{"compound": "GdLu7Mo11O44(SO4)", "space_group": "P1", "method": "r2SCAN", "formation energy per atom [eV/atom]": -2.67}
{"compound": "KSrMg₂Sn₂", "space_group": "P4/nmm", "method": "r²SCAN+rVV10", "formation energy per atom [eV/atom]": -0.49}